compound & symmetry & system & method & volume [Å^3/atom] \\
\hline
LaPt$_{3}$B & P6/mmm & under biaxial strain of +0.8% in the (0001) plane & PBEsol & 16.4 \\
InY$_{6}$Li & P-6m2 & - & PET-MAD-S 1.6 (machine-learned potential) & 29.0 \\
CdSnO$_{3}$ & R32 & - & PBEsol & 13.0 \\
Hf$_{2}$CoNi$_{2}$Si$_{4}$ & Imm2 & under 2.5 GPa pressure & PBE & 15.3 \\